Calculated properties

## Cs2ZrCl6 (space group P-3m1), +1% uniaxial strain along [1-100]
PBEsol results
minimum optical phonon frequency ω_min at the Γ point (imaginary modes negative): 40.63 cm^-1

## WNi2 (space group P6/mmm)
HSE06 results
minimum optical phonon frequency ω_min at the Γ point (imaginary modes negative): 69.48 cm^-1

## Ba₂SrPbPt₂O₆ (space group Cm, #8), ε_biax = -0.8% in the (010) plane
HSE06 results
minimum optical phonon frequency ω_min at the Γ point (imaginary modes negative): 22.68 cm^-1

## Hf₂ZrS₄Se₂ (space group Cm, #8)
SevenNet-0+D3(BJ) (machine-learned potential) results
minimum optical phonon frequency ω_min at the Γ point (imaginary modes negative): 58.58 cm^-1

## CsRhSe₂ (space group R3̄m, #166)
r2SCAN results
minimum optical phonon frequency ω_min at the Γ point (imaginary modes negative): 59.30 cm^-1
average lattice thermal conductivity at 300 K: 3.932 W/mK
lattice thermal conductivity perpendicular to the c axis at 300 K: 4.805 W/mK
phonon thermal conductivity along the c-axis at 300 K: 2.186 W/mK
direction-averaged lattice contribution to the thermal conductivity at 300 K with every element isotopically pure: 3.970 W/mK

## InGa3N4 (space group R3m)
PET-OMat-S (machine-learned potential) results
minimum optical phonon frequency ω_min at the Γ point (imaginary modes negative): 78.87 cm^-1

## La₃SbBiAs (space group C2/c, #15), at 2 GPa
PBEsol results
minimum optical phonon frequency ω_min at the Γ point (imaginary modes negative): 62.77 cm^-1

## Ba₂SrMgZn₂Se₆ (space group C2/m, #12)
PET-OMat-S (machine-learned potential) results
minimum optical phonon frequency ω_min at the Γ point (imaginary modes negative): 45.91 cm^-1

## SrPbCdO₂ICl (space group Cm, #8)
PBEsol results
minimum optical phonon frequency ω_min at the Γ point (imaginary modes negative): 51.48 cm^-1
mean high-frequency relative permittivity: 4.833
orientationally averaged refractive index in the long-wavelength limit: 2.199

## Ba₃SnS₄ (space group Pmm2, #25), at 6 GPa
PBEsol results
minimum optical phonon frequency ω_min at the Γ point (imaginary modes negative): 30.36 cm^-1
mean high-frequency relative permittivity: 8.126
orientationally averaged refractive index in the long-wavelength limit: 2.851

## Ti₂N (space group P3̄m1, #164), strained +3.6% in shear between [112̄0] and [11̄00]
GFN1-xTB (tight binding) results
minimum optical phonon frequency ω_min at the Γ point (imaginary modes negative): 171.8 cm^-1

## BaCo2Sb2 (space group I4/mmm), on the lattice of BaRh2Sb2
HSE06 results
remark: doubtful: the run may have ended in a false, metastable or unconverged electronic or spin state
minimum optical phonon frequency ω_min at the Γ point (imaginary modes negative): -450.9 cm^-1

## SiSSe (space group C2/m, #12), at 2 GPa
HSE06+D3 results
minimum optical phonon frequency ω_min at the Γ point (imaginary modes negative): 75.10 cm^-1

## SrAgAuGe₂ (space group I4̄m2, #119)
r2SCAN results
minimum optical phonon frequency ω_min at the Γ point (imaginary modes negative): 41.20 cm^-1

## In₄AlP₄Sb (space group Imm2, #44)
PBEsol results
minimum optical phonon frequency ω_min at the Γ point (imaginary modes negative): 34.58 cm^-1

## SrAs₃ (space group C2/m, #12), in the unit cell of BaAs₃
PET-MAD-S 1.6 (machine-learned potential) results
minimum optical phonon frequency ω_min at the Γ point (imaginary modes negative): 49.46 cm^-1